Computed values

DFT-r2SCAN run on γ-bismuth tin oxide, (411) slab finished: surface energy = 1.4 J/m2
r2SCAN+rVV10 run on Cu6InGe (P-6m2), (11-20) surface finished: surface energy = 1.5 J/m2
r2SCAN+rVV10 run on Na₆ZnBr₈ (Fm3̄m), (100) slab finished: surface energy = 0.2 J/m2
DFT-r2SCAN run on cubic perovskite BaNbO3 (Pm-3m), (210) surface finished: surface energy = 1.5 J/m2
r2SCAN+rVV10 run on BaSnS3 (Pnma), (012) surface finished: surface energy = 0.6 J/m2
DFT-r2SCAN run on C14 VBe₂, (202̄3) slab finished: surface energy = 3.0 J/m2
DFT-r2SCAN run on SrGaGe (P6₃/mmc), (101̄3) slab finished: surface energy = 0.7 J/m2
DFT-r2SCAN run on LiPd4Zn8 (I4/mmm), (100) surface finished: surface energy = 1.1 J/m2
DFT-r2SCAN run on MnFeGa (Pnma), (013) slab finished: surface energy = 1.8 J/m2
DFT-r2SCAN run on AgCdAlTe3 (I-42d), (106) surface finished: surface energy = 0.3 J/m2
DFT-r2SCAN run on TiIrGe (Pnma), (201) slab (remark: perhaps lowered by a distortion) finished: surface energy = 1.9 J/m2
DFT-r2SCAN run on TiMo (Cmmm), (111) surface finished: surface energy = 2.4 J/m2
DFT-r2SCAN run on BaCu2O2 (I41/amd), (100) surface (remark: may be polar) finished: surface energy = 0.9 J/m2
DFT-r2SCAN run on CrTiN₂ (R3̄m), (101̄4) slab finished: surface energy = 1.5 J/m2
DFT-r2SCAN run on BaCu₂S₂ (I4₁/amd), (001) slab finished: surface energy = 0.4 J/m2
DFT-r2SCAN run on Cu₂CdIn₂Se₅ (Cm), (312) slab finished: surface energy = 0.4 J/m2
DFT-r2SCAN run on SrCu₂S₂ (I4₁/amd), (100) slab (remark: may be polar) finished: surface energy = 0.6 J/m2
DFT-r2SCAN run on MnNi2 (Immm), (010) surface finished: surface energy = 2.3 J/m2
DFT-r2SCAN run on La₂Pd₄Ge₃As (P4mm), (104) slab finished: surface energy = 1.0 J/m2
DFT-r2SCAN run on Nb₂Mo (I4/mmm), (211) slab finished: surface energy = 2.8 J/m2
DFT-r2SCAN run on Zr₃Ga₅ (Cmcm), (112) slab finished: surface energy = 1.6 J/m2
r2SCAN+rVV10 run on Ti₅CuBi₃ (P6₃/mcm), (101̄0) slab finished: surface energy = 1.2 J/m2
DFT-r2SCAN run on Ca₂Au₂Pb (P4/mbm), (201) slab finished: surface energy = 0.7 J/m2
DFT-r2SCAN run on Y4TaN5 (I4), (001) surface finished: surface energy = 1.1 J/m2